- adsorbate-free Cu(111) surface, ordered monolayer of the thiol C2H6S (R-SH → RS* + ½ H2, R = ethyl), 3.64 molecules per nm², 1 per cell: optB88-vdW on rev-vdW-DF2 geometries (remark: not checked against measurements; noisy by about 0.05 eV) WF of the uncoated surface 5.08 eV